DFT results

Q: What does LAK on r2SCAN geometries give for an O atom (bonded to 3 Ga; to 4 Ga without the defect; 3.91 Å from the defect) at an O vacancy holding one H (charge -1; as H on metal; the missing O was bonded to 4 Ga; nearest metals Ga at 1.2 Å, Ga at 1.5 Å, Ga at 3.2 Å, Ga at 3.4 Å and Ga at 3.4 Å) in amorphous Ga2O3 (remark: such values missed their lab check; a learned potential made the glass; metals trap two of the electrons, and in HSE06 such forms are almost never as stable as charge +1)?
A: The ¹⁷O quadrupole coupling constant (C_Q) is 4.13 MHz.

Task: estimate the r2SCAN+rVV10 result for wurtzite GaN co-doped with Zn (4.17% of cation sites) and Ti (4.17% of cation sites) (zero stress, single Ga44Zn2Ti2N48 SQS, homogeneous polarization switching via the nonpolar h-BN-like phase).
Answer: cell volume per cation at the saddle point 22.25 Å³, c/a at the transition state 1.418 and calculated energy gap (at the transition state) 1.96 eV

Task: estimate the transition-state theory on optB88-vdW//r2SCAN+rVV10 (no better than guessing on published processes) result for the initial uptake of (1-ethyl-1,4-cyclohexadiene)(ethylbenzene)ruthenium after the inhibitor pyridine (100 Pa; a full layer wherever it stays) on bare TiN(100) versus amorphous Si3N4 with 4.3 NH2 and 4.3 NH per nm² (precursor at 10 Pa) (remark: r2SCAN+rVV10 missed its lab check on sticking probabilities; first steps on ideal surfaces, not a film's selectivity; one patch of a glass that a learned potential made; the limits are for a further step that takes 1 s or no time; the slab has a lower form; this approach missed its lab check on selectivity; uptake on Si3N4 is rough; uptake on TiN(100) may be too low).
Answer: lower limit of log10 of the uptake rate on TiN(100) over that on Si3N4 at 150 °C -58.1, lower limit of log10 of the uptake rate on TiN(100) over that on Si3N4 at 250 °C -46.7, lower limit of log10 of the uptake rate on TiN(100) over that on Si3N4 at 350 °C -39.0, upper end of the estimated range of log10 of the TiN(100)-to-Si3N4 uptake rate ratio at 150 °C -51.5, upper end of the estimated range of log10 of the TiN(100)-to-Si3N4 uptake rate ratio at 250 °C -42.9 and upper end of the estimated range of log10 of the TiN(100)-to-Si3N4 uptake rate ratio at 350 °C -36.9

Q: What does RPBE//rev-vdW-DF2 give for c-CH(SiCl)CHCHCHCH on NiSi(111) with mixed Ni/Si termination (remark: the same calculation in rev-vdW-DF2 missed its lab check)?
A: The formation energy referenced to gas-phase HCl, SiH4, CH4 and H2 is 5.42 eV.

Q: What does RPBE on r2SCAN geometries give for W migration by the vacancy mechanism in Nb4N3 [I4/mmm] (on Nb's site, paired with a vacancy of Nb) (remark: the same calculation in r2SCAN missed its lab check)?
A: The extrinsic diffusion activation energy (fixed vacancy concentration) is 3.45 eV.

Q: What does CCSD(T)//ωB97X-D3(BJ) give for gas-phase SnHI3 fragmenting into SnHI2 and atomic iodine (remark: not checked against measurements)?
A: The bond dissociation energy at 0 K is 2.46 eV.

Task: estimate the transition-state theory on ωB97M(2)//PBE0-D3(BJ) result for the gas-phase reaction BMe2(iPr) → BHMe2 + propene (remark: not checked against measurements).
Answer: base-10 logarithm of the high-pressure limiting rate constant (in s⁻¹) at 200 °C -3.4, base-10 logarithm of the high-pressure limiting rate constant (in s⁻¹) at 300 °C -0.7 and base-10 logarithm of the high-pressure limiting rate constant (in s⁻¹) at 400 °C 1.3

Task: estimate the PBEsol at r2SCAN's lattice result for interstitial H next to interstitial H in monoclinic ZrO2 [P21/c] (charge 0, C1 symmetry, local vibrational mode: the 3rd highest of 4, a rattling of H2 mixed with its rotation, which is far from harmonic).
Answer: harmonic vibrational frequency 1028 1/cm

Task: estimate the PBEsol on HSE06 geometries result for the model's only O atom bonded to four Al in the amorphous Al2SiO5 in a stack of Al2SiO5 on GaN(0001) (remark: atoms' shifts narrowly missed their lab check; one small model of the interface).
Answer: oxygen 1s core-level binding-energy shift (initial state) from the average over the amorphous Al2SiO5 interior 1.63 eV

Task: estimate the ωB97M-V/SMD//B3LYP-D4 result for aqueous-phase Hf(OH)3-OTi(OH)3 (starting structure, before any attack on the bond at the dash).
Answer: Wiberg bond order (WBO) of the hafnium–oxygen bond to the leaving group 0.81, intrinsic atomic orbital partial charge on the central hafnium atom 1.89 e, net atomic charge of the leaving O from IAO population analysis -0.80 e, E_HOMO -10.966 eV and E(LUMO) (may correspond to a diffuse state) 0.520 eV

Q: What does r2SCAN+rVV10 give for a C atom (in C3H10N, which has no bond to the surface; bonded to 3 H and C) of reacted HNEtMe (turned into C3H10N (with H from the slab, with no bond to the surface)) on amorphous SiO2 surface with OH at an areal density of 4.1 nm⁻² (areal coverage of 0.69 per square nanometer) (remark: one small patch, and a learned potential made the glass; the surface is metastable, as it has a lower form; other products may be lower)?
A: The d_C-H is 1.09 Å, the r(C-C) is 1.52 Å and the Δz above the uppermost heavy atom of the adsorbate-free surface is -0.1 Å.

Task: estimate the RPBE//rev-vdW-DF2 result for F/Rh(111) adlayer system with atomic F (slab cell with a surface area of 1.01 nm²) (remark: the surface itself rearranges).
Answer: adlayer formation energy per adsorbate at 17.9/nm², with gas-phase F2 as the reference state -1.34 eV

Task: estimate the r2SCAN+rVV10 result for a surface O atom (bonded to 2 Al, and to Hf of the adsorbate; accepting an H bond from O; level with the adsorbate-free surface's top heavy atom) beside the adsorbed product of the step O-H* + Hf(NEt2)4 → O-Hf(NEt2)3* + HNEt2 on hydroxylated (0001) surface of α-Al2O3 with a bridging OH density of 15.3 nm⁻² (areal coverage of 0.73 per square nanometer) (remark: the product may have lower forms).
Answer: minimum bond distance r_min(O–Al) 1.80 Å, maximum O–Al bond length 1.90 Å, O–Hf bond length to the adsorbate 2.05 Å and d(H···A) of the H-bond accepted from O 2.18 Å

Q: What does RPBE//rev-vdW-DF2 give for the CH2C(C)C(C)CH2O* + O* → CH2C(C)C(C)CHO* + OH* step on the (0001) surface of Ru?
A: The energy barrier measured from the isolated adsorbed reactants is 1.72 eV.

Task: estimate the r2SCAN result for Hf on Al's site next to a vacancy of Al in wurtzite AlN [P63mc] (in its lowest form at each charge) (remark: not checked against measurements).
Answer: lowest diagonal component of the elastic dipole tensor in its principal axes, for charge state -2 and a Fermi level at the valence band edge (positive if it swells the crystal) -12.4 eV, second-largest principal value of the elastic dipole tensor P_ij at q = -2 with the Fermi level at the valence band edge (positive sign for expansion) 26.8 eV and highest elastic dipole principal value for the defect with charge -2, Fermi level at the top of the valence band (expansion positive) 29.9 eV

Q: What does r2SCAN ΔSCF on r2SCAN+rVV10 geometries give for an O atom (in O2; bonded to O, and to Ir of the surface) of reacted O3 (split into O2 (on Ir) and O (on Ir)) on p(2×2)-O/Ir(111) (0.25 ML, fcc hollow) (areal coverage of 0.98 per square nanometer) (remark: not checked against measurements; other products may be lower)?
A: The core-level O 1s binding-energy shift (relative to O bonded to 2 O in gaseous O3, after adding the adsorbate-free surface's work function) is -10.97 eV, the initial-state part of the O 1s shift (relative to O bonded to 2 O in gaseous O3, after adding the adsorbate-free surface's work function) is -5.59 eV and the final-state (screening) part of the O 1s shift (relative to O bonded to 2 O in gaseous O3, after adding the adsorbate-free surface's work function) is -5.38 eV.

Task: estimate the HSE06 ΔSCF result for a Si atom (bonded to 1 H at 1.48 Å and 3 C at 1.86 to 1.88 Å; bonded to the added H; 0.9 Å into the 4H-SiC from the interface at the Si face (0001) of 4H-SiC) at interstitial H (charge 0; spin moment 1 μB; 0.6 Å into the amorphous SiO2 from the interface at the Si face (0001) of 4H-SiC) in a stack of SiO2 on the polar faces of 4H-SiC (remark: atoms' shifts narrowly missed their lab check; one small model of the interface; the mean of any spin-split line; the frozen core made Si's shifts 12% too large in test molecules).
Answer: ΔE_B(Si 2p) relative to the same atom in the defect-free system -0.24 eV

Task: estimate the r2SCAN result for the F-P pair (F on Cu's site and P on Cu's site) in Cu [Fm-3m] (108-site supercell) (remark: the two sharing one site, which wasn't tried, may be lower).
Answer: distance between the fluorine and phosphorus atoms in the most energetically favorable arrangement found 3.05 Å

Q: What does r2SCAN-D4/SMD//B3LYP-D4 with no outer waters give for the aqueous conversion of [TiO(C3H2O4)(H2O)3] (distorted octahedral, singlet, ligand bound by 2 carboxyl O) to [Ti(C3H2O4)(OH)2(H2O)2] (octahedral, singlet, ligand bound by 2 carboxyl O) (balanced by liquid water; ligand, in any protonation state: malonate) (remark: not checked against measurements)?
A: The standard Gibbs free energy change at 25 °C is -12.9 kJ/mol.

Task: estimate the scalar-relativistic r2SCAN result for a pair of neutral In and Te atoms in vacuum (lowest-energy electronic solution found, interaction potential in units of the bare nucleus–nucleus Coulomb energy) (remark: not checked against measurements).
Answer: ratio of the interatomic potential to the unscreened nuclear Coulomb repulsion at 0.8 Å 0.0158, ratio of the interatomic potential to the unscreened nuclear Coulomb repulsion at 0.9 Å 0.0114, ratio of the interatomic potential to the unscreened nuclear Coulomb repulsion at 1 Å 0.00801, ratio of the interatomic potential to the unscreened nuclear Coulomb repulsion at 1.1 Å 0.00560, ratio of the interatomic potential to the unscreened nuclear Coulomb repulsion at 1.2 Å 0.00391 and ratio of the interatomic potential to the unscreened nuclear Coulomb repulsion at 1.3 Å 0.00274

Q: What does PBEsol ΔSCF on r2SCAN+rVV10 geometries give for a C atom (in C4H10Ga; bonded to 2 H, C and Ga; C-C 1.53 Å, C-Ga 1.96 Å) of reacted GaEt3 (split into C4H10Ga (on O) and C2H5 (on Ga)) on bare, unpassivated amorphous InGaZnO4 (areal coverage of 0.86 per square nanometer) (remark: its lab check passed, but had no case like this; one small patch, and a learned potential made the glass; other products may be lower)?
A: The carbon 1s ionisation energy referred to the adsorbate-free surface's vacuum level after calibration against a single measured line is 289.12 eV.

Q: What does HSE06 ΔSCF on r2SCAN+rVV10 geometries give for a C atom (in C2H6In; bonded to 3 H and In; one of 2 alike) of reacted InMe3 (split into C2H6In (on O) and CH3 (on Zn)) on hydroxyl-covered wurtzite-type ZnO(0001) bearing 5.6 bridge-bonded OH groups per square nanometer (areal coverage of 0.92 per square nanometer) (remark: not checked against measurements; the slab has an unscreened polarization field; other products may be lower)?
A: The ΔE_B(C 1s) relative to gas-phase TMIn (C bound to 3 H and In) is -2.53 eV.

Task: estimate the HSE06 result for Ge_Mo in free-standing monolayer 2H-MoTe2 (remark: not checked against measurements).
Answer: formation energy when neutral (from diamond-structure Ge and bcc Mo) 3.45 eV

Q: What does HSE06 + Boltzmann transport with a constant relaxation time give for Lu3Ir2Ge3 [Cmcm] (r2SCAN structure, axes a < b < c) (remark: the same calculation in r2SCAN missed its lab check on Hall coefficients for a constant mean free path; the mean Hall coefficient's sign depends on the scattering that is assumed; so anisotropic that a polycrystal's value can lie far from the mean)?
A: The ordinary low-field Hall coefficient R_H for B ∥ a at 295 K (negative for electrons) is -2.73 ×10⁻¹⁰ m³/C, the low-field ordinary Hall constant at 295 K for a field applied along the b direction (positive if hole-like) is 3.62 ×10⁻¹⁰ m³/C, the low-field ordinary Hall coefficient R_H at 295 K for B ∥ c is 6.98 ×10⁻¹⁰ m³/C and the directional mean of the ordinary Hall coefficient for ω_cτ ≪ 1 at 295 K (R_H < 0 for electrons) is 2.62 ×10⁻¹⁰ m³/C.